Computed values

* fluorinated (0001) surface of α-Al2O3, with 5.1 terminal and 5.1 bridging F per nm², recoil ejection of AlF from the surface, kick along the outward normal to the entire AlF group with the ligands it shares with neighbours, 5 Al–O and 2 F–Al surface bonds, Al 3.24 Å beneath the top atom, cell area 1.37 nm², 0 K: r2SCAN molecular dynamics (remark: not checked against measurements) est. post-escape outward K.E. of AlF2 (recoil energy 33.07 eV) 0.34 eV, est. post-escape outward K.E. of AlF (recoil energy 34.12 eV) 1.89 eV, est. post-escape outward K.E. of AlF (recoil energy 49.69 eV) 25.74 eV